Calculated properties

A 2D form of Cl₄Cr₃InO₄ was studied in PBE, where its largest spin moment on one atom equals 3.102 μB.